Hf1 O8 Zr3 (#115), uniaxial strain ∥ [110]: +2%; DFT (PBEsol); calculated direct band gap: 3.983 eV
2H-SiC, hexagonal wurtzite as starting point; GFN1-xTB (tight binding); energy per atom referenced to the Cm structure: -483.2 meV/atom
Cu3 S3 Se1 V1 (#160), (0001) plane strained biaxially by +0.75%; r2SCAN meta-GGA; mean atomic volume: 20 A^3/atom
Ba1 Eu1 Si4 (#164); DFT (PBE); single-crystal elastic constant C13: 33.97 GPa; single-crystal elastic constant C33: 62.78 GPa; single-crystal elastic constant C44: 52.31 GPa; maximum local spin moment: 6.669 Bohr magnetons
CoFe2Ni (Cmmm); revPBE; DOS within ~0.2 eV of EF: 0.899 states/eV per atom; mean magnitude of the group velocity on the Fermi surface: 2.982 10⁵ m/s; spin polarisation near the Fermi level: -60.03 %; maximum local spin moment: 2.670 Bohr magnetons
Ge1 O8 Pb2 Si1 (#156); DFT (PBEsol); E_form: -1.1 eV/atom
cubic EuTiO3; r2SCAN+rVV10; maximum local spin moment: 6.446 Bohr magnetons
B3 Cr1 Ni2 (#38); DFT (PBE); calculated E_gap: 0.0 eV